Computed values

Calculations on the Sn_Si-V_Si associate in low quartz (SiO2) (spin magnetic moments of 0 and 1 μB in charge states -2 and -3, respectively) with r2SCAN (remark: the same atoms are lower as another defect; a lower electronic state was found; it has rearranged away from the named sites; one charge is never the lowest (negative U); an unsure charge correction; such energies were too low in their lab check) yield a vertical photoionization energy for electron emission from charge state -3 of 4.70 eV and a vertical emission energy for radiative capture of a hole by the defect in charge state -3 of 1.91 eV.

With r2SCAN, we obtain for the Hf_In-V_O associate in cubic In2O3 (on In bonded to 6 O at 2.19 Å on average, magnetization 1 μB per cell at charge +2 and 0 μB per cell at charge +1) (remark: the pair isn't bound at some charges; such energies were too low in their lab check) a vertical photoionization energy for electron emission from charge state +1 of 0.66 eV.

Calculations on C on Ge's site next to N on Ge's site in diamond-cubic Ge [Fd-3m] (net spin 1 μB at charge -2 and 0 μB at charge -3) with DD-r2SCAN (remark: it has rearranged away from the named sites; one charge is never the lowest (negative U); depends on the cell's size; such values missed their lab check) yield a vertical photoionization energy for electron emission from charge state -3 of 0.19 eV, a vertical emission energy for radiative capture of a hole by the defect in charge state -3 of 0.52 eV and an E_abs for hole photoemission to the valence band from q = -2 (vertical) of 0.70 eV.

With HSE06, we obtain for the C_O-V_O associate in beta-Ga2O3 [C2/m, #12] (at O sites with 3 Ga neighbors (average 1.91 Å) and 4 Ga neighbors (average 2.01 Å), spin moment 1 μB in the +1 charge state and 0 μB in the 0 charge state, with the 0 charge state in a metastable structure) (remark: one charge is never the lowest (negative U); such energies were too low in their lab check) a vertical photoionization energy for electron emission from charge state 0 of 1.99 eV.

Calculations on N_i in m-ZrO2 (spin magnetic moments of 0 and 1 μB in charge states -1 and -2, respectively) with DD-r2SCAN (remark: a lower electronic state was found; one charge is never the lowest (negative U); such values missed their lab check) yield a vertical photoionization energy for electron emission from charge state -2 of 4.57 eV.

Calculations on the V_O-V_O associate in monoclinic HfO2 (first O site 4-coordinate by Hf, mean 2.20 Å, second O site 4-coordinate by Hf, mean 2.20 Å, spin-only moments 0 μB (charge -2) and 1 μB (charge -3)) with r2SCAN (remark: the spin is unsure; one charge would lose its carrier to a band; such energies were too low in their lab check) yield a vertical photoionization energy for electron emission from charge state -3 of 0.28 eV.

With HISS, we obtain for C on As's site next to a vacancy of Ga in zinc-blende GaAs [F-43m] (net spin 0 μB at charge 0 and 1 μB at charge -1, in a metastable form at charge -1) (remark: the same atoms are lower as another defect; the pair isn't bound at some charges; such values missed their lab check) a vertical photoionization energy for electron emission from charge state -1 of 0.78 eV and a vertical emission energy for radiative capture of a hole by the defect in charge state -1 of 0.94 eV.

With HISS, we obtain for Ga on Al's site next to a vacancy of N in wurtzite AlN [P63mc] (net spin 0 μB at charge -1 and 1 μB at charge -2, in a metastable form at charge -1) (remark: a lower electronic state was found; such values missed their lab check) a vertical photoionization energy for electron emission from charge state -2 of 1.76 eV and a vertical emission energy for radiative capture of a hole by the defect in charge state -2 of 4.85 eV.

With HISS, we obtain for interstitial P in zinc-blende InP [F-43m] (net spin 0 μB at charge +1 and 1 μB at charge 0) (remark: a lower electronic state was found; such values missed their lab check) a vertical photoionization energy for electron emission from charge state 0 of 1.50 eV and a vertical emission energy for radiative capture of a hole by the defect in charge state 0 of 0.22 eV.

With HISS, we obtain for Al_Zr in ordered Hf0.5Zr0.5O2 [Pc, #7] (spin magnetic moments of 2 and 1 μB in charge states +1 and 0, respectively) (remark: the same atoms are lower as another defect; the host also self-traps holes; such values missed their lab check) an E_abs for hole photoemission to the valence band from q = +1 (vertical) of 2.55 eV.

With HISS, we obtain for P_O in rutile SnO2 (total magnetic moment 0 μB for q = +7 and 1 μB for q = +6, metastable configuration at q = +6) (remark: it has rearranged away from the named sites; one charge is never the lowest (negative U); an unsure charge correction; such values missed their lab check) a vertical photoionization energy for electron emission from charge state +6 of 2.95 eV and a vertical emission energy for radiative capture of a hole by the defect in charge state +6 of 1.10 eV.

With HISS, we obtain for the Si_C-F_i associate in 4H-SiC [P63mc, #186] (C_h site, net magnetic moment 0 μB at q = +1 and 1 μB at q = 0, not the lowest-energy form but a metastable one at q = +1) (remark: one charge is never the lowest (negative U); such values missed their lab check) a vertical photoionization energy for electron emission from charge state 0 of 3.24 eV and a vertical emission energy for radiative capture of a hole by the defect in charge state 0 of 0.44 eV.

Calculations on the Pt_Si-Li_i associate in diamond cubic Si (spin magnetic moments of 1 and 2 μB in charge states 0 and -1, respectively) with r2SCAN (remark: the spin is unsure; such energies were too low in their lab check) yield a vertical photoionization energy for electron emission from charge state -1 of 0.16 eV and a vertical emission energy for radiative capture of a hole by the defect in charge state -1 of 0.62 eV.

Calculations on Hf on In's site next to interstitial F in InGaZnO4 [P2/m] (with its cations ordered, on the In site with 6 O neighbours at a mean 2.19 Å, net spin 1 μB at charge +1 and 0 μB at charge 0, in a metastable form at charge 0) with HSE06 (remark: such energies were too low in their lab check) yield an E_abs for hole photoemission to the valence band from q = +1 (vertical) of 3.00 eV.

With HISS, we obtain for S_C in cubic diamond (C) (spin magnetic moments of 0 and 1 μB in charge states 0 and -1, respectively) (remark: such values missed their lab check) a vertical photoionization energy for electron emission from charge state -1 of 0.53 eV and a vertical emission energy for radiative capture of a hole by the defect in charge state -1 of 5.49 eV.

With HSE06, we obtain for Si on Y's site in cubic Y2O3 [Ia-3] (on the Y site with 6 O neighbours at a mean 2.28 Å, net spin 1 μB at charge +2 and 0 μB at charge +1) (remark: the host also self-traps holes; such energies were too low in their lab check) an E_abs for hole photoemission to the valence band from q = +2 (vertical) of 2.00 eV.

With r2SCAN, we obtain for F_O in hexagonal La2O3 [P-3m1, #164] (on O bonded to 6 La at 2.73 Å on average, magnetization 0 μB per cell at charge +1 and 1 μB per cell at charge 0) (remark: such energies were too low in their lab check) a vertical photoionization energy for electron emission from charge state 0 of 0.87 eV.

With HSE06, we obtain for Hf_Mg in rock-salt MgO (spin magnetic moments of 1 and 2 μB in charge states +1 and 0, respectively) (remark: such energies were too low in their lab check) a vertical photoionization energy for electron emission from charge state 0 of 1.44 eV and a vertical emission energy for radiative capture of a hole by the defect in charge state 0 of 5.10 eV.

Calculations on Te_O in α-Al2O3 [R-3c, #167] (spin magnetic moments of 1 and 0 μB in charge states -1 and -2, respectively) with HSE06 (remark: one charge is never the lowest (negative U); such energies were too low in their lab check) yield a vertical photoionization energy for electron emission from charge state -2 of 2.31 eV and a vertical emission energy for radiative capture of a hole by the defect in charge state -2 of 5.80 eV.

With HISS, we obtain for interstitial H in alpha-quartz GeO2 [P3121] (net spin 0 μB at charge +1 and 1 μB at charge 0) (remark: one charge is never the lowest (negative U); such values missed their lab check) a vertical photoionization energy for electron emission from charge state 0 of 3.53 eV and a vertical emission energy for radiative capture of a hole by the defect in charge state 0 of 3.39 eV.